Calculated properties

SrHg2In2 (I4/mmm) was studied in DFT-r2SCAN, where its 5d orbital population per Hg atom (occupied states) equals 9.9, its occupied Hg 5d band center relative to the Fermi level equals -7.80 eV, its 5s orbital population per In atom (occupied states) equals 1.4, its occupied In 5s band center relative to the Fermi level equals -5.35 eV, its 5p orbital population per In atom (occupied states) equals 2.6 and its occupied In 5p band center relative to the Fermi level equals -2.90 eV.

monoclinic As1 Pt1 Sb1 (P2₁/c) was studied in DFT-r2SCAN, where its 5d orbital population per Pt atom (occupied states) equals 8.8, its occupied Pt 5d band center relative to the Fermi level equals -4.39 eV, its 5s orbital population per Sb atom (occupied states) equals 1.7, its occupied Sb 5s band center relative to the Fermi level equals -9.80 eV, its 5p orbital population per Sb atom (occupied states) equals 3.2 and its occupied Sb 5p band center relative to the Fermi level equals -3.85 eV.

hexagonal Ba1 In9 Ni2 (P6/mmm) was studied in DFT-r2SCAN, where its 5p orbital population per In atom (occupied states) equals 2.1 and its occupied In 5p band center relative to the Fermi level equals -3.67 eV.

monoclinic Ga1 Y1 Zn11 (C2/m) was studied in DFT-r2SCAN, where its 4d orbital population per Y atom (occupied states) equals 3.0, its occupied Y 4d band center relative to the Fermi level equals -2.35 eV, its 3d orbital population per Zn atom (occupied states) equals 10, its occupied Zn 3d band center relative to the Fermi level equals -7.98 eV, its 4s orbital population per Ga atom (occupied states) equals 1.5 and its occupied Ga 4s band center relative to the Fermi level equals -7.54 eV.

orthorhombic Al3 Co4 Ga1 (Pmmm) was studied in DFT-r2SCAN, where its 3d orbital population per Co atom (occupied states) equals 8.1, its occupied Co 3d band center relative to the Fermi level equals -2.09 eV, its 4s orbital population per Ga atom (occupied states) equals 1.0, its occupied Ga 4s band center relative to the Fermi level equals -8.01 eV, its 4p orbital population per Ga atom (occupied states) equals 2.4 and its occupied Ga 4p band center relative to the Fermi level equals -4.66 eV.

SnAs2O4 (P21/c) was studied in DFT-r2SCAN, where its 4p orbital population per As atom (occupied states) equals 1.7, its As 4p-band center vs. VBM (occupied states) equals -4.76 eV, its 2p orbital population per O atom (occupied states) equals 4.9 and its O 2p-band center vs. VBM (occupied states) equals -4.24 eV.

Zr6Cr7 (C2/m) was studied in DFT-r2SCAN, where its 4d orbital population per Zr atom (occupied states) equals 3.1, its occupied Zr 4d band center relative to the Fermi level equals -1.48 eV, its 3d orbital population per Cr atom (occupied states) equals 5.0 and its occupied Cr 3d band center relative to the Fermi level equals -1.90 eV.

monoclinic N5 P1 Pa2 (C2/c) was studied in DFT-r2SCAN, where its 2p orbital population per N atom (occupied states) equals 3.9 and its N 2p-band center vs. VBM (occupied states) equals -2.48 eV.

tetragonal Sb3 Y2 Zr1 (I4/mmm) was studied in r2SCAN+rVV10, where its 4d orbital population per Y atom (occupied states) equals 2.1, its 4d orbital population per Zr atom (occupied states) equals 2.9, its occupied Zr 4d band center relative to the Fermi level equals -2.70 eV, its 5s orbital population per Sb atom (occupied states) equals 1.5, its occupied Sb 5s band center relative to the Fermi level equals -9.78 eV and its 5p orbital population per Sb atom (occupied states) equals 3.8.

Within DFT-r2SCAN, cubic N4 Nb3 Ti1 (Pm3̄m) is found to have a 3d orbital population per Ti atom (occupied states) of 2.5, an occupied Ti 3d band center relative to the Fermi level of -3.62 eV, a 4d orbital population per Nb atom (occupied states) of 3.5, an occupied Nb 4d band center relative to the Fermi level of -4.55 eV, a 2p orbital population per N atom (occupied states) of 4.1 and an occupied N 2p band center relative to the Fermi level of -6.18 eV.

Within DFT-r2SCAN, Sr4AgN (P21/c) is found to have a 4d orbital population per Ag atom (occupied states) of 9.9, an occupied Ag 4d band center relative to the Fermi level of -4.86 eV, a 2p orbital population per N atom (occupied states) of 4.9 and an occupied N 2p band center relative to the Fermi level of -1.93 eV.

triclinic In1 P2 Rb3 (P1̄) was studied in r2SCAN+rVV10, where its 4p orbital population per Rb atom (occupied states) equals 6.0, its Rb 4p-band center vs. VBM (occupied states) equals -12.11 eV, its 5s orbital population per In atom (occupied states) equals 1.1, its In 5s-band center vs. VBM (occupied states) equals -5.71 eV, its 5p orbital population per In atom (occupied states) equals 1.9 and its 3p orbital population per P atom (occupied states) equals 4.3.

Within DFT-r2SCAN, tetragonal Co13 La6 Sn1 (I4/mcm) is found to have a 5d orbital population per La atom (occupied states) of 2.4, an occupied La 5d band center relative to the Fermi level of -1.70 eV, a 4f orbital population per La atom (occupied states) of 0.2, an occupied La 4f band center relative to the Fermi level of -1.27 eV, a 3d orbital population per Co atom (occupied states) of 7.7 and an occupied Co 3d band center relative to the Fermi level of -2.67 eV.

Cs2LaTa6O3Br15 (P-31c) was studied in r2SCAN+rVV10, where its 5p orbital population per Cs atom (occupied states) equals 6.0, its Cs 5p-band center vs. VBM (occupied states) equals -7.96 eV, its 5d orbital population per La atom (occupied states) equals 1.1, its La 5d-band center vs. VBM (occupied states) equals -3.68 eV, its 4f orbital population per La atom (occupied states) equals 0.2 and its La 4f-band center vs. VBM (occupied states) equals -2.95 eV.

Tl2LaP2S7 (C2/m) was studied in r2SCAN+rVV10, where its 6s orbital population per Tl atom (occupied states) equals 2.0, its Tl 6s-band center vs. VBM (occupied states) equals -3.76 eV, its 6p orbital population per Tl atom (occupied states) equals 0.8, its 5d orbital population per La atom (occupied states) equals 1.7, its 4f orbital population per La atom (occupied states) equals 0.2 and its La 4f-band center vs. VBM (occupied states) equals -1.29 eV.

Within DFT-r2SCAN, HfZrCo2 (Cmcm) is found to have a 5d orbital population per Hf atom (occupied states) of 3.1, an occupied Hf 5d band center relative to the Fermi level of -2.55 eV, a 4d orbital population per Zr atom (occupied states) of 3.2, an occupied Zr 4d band center relative to the Fermi level of -2.50 eV, a 3d orbital population per Co atom (occupied states) of 7.7 and an occupied Co 3d band center relative to the Fermi level of -2.49 eV.